We ran r2SCAN+rVV10 on Pnma Fe3C(010) on P42/mnm GeO2(101) (remark: this method failed a lab check: work of separation) and found that its work of separation is 3.13 J/m².
We ran HSE06 with r2SCAN's spin-orbit shift on SbI3 on In2Se3-oct and found that its theoretical lower sheet's gap is 1.50 eV and its theoretical upper sheet's gap is 2.42 eV.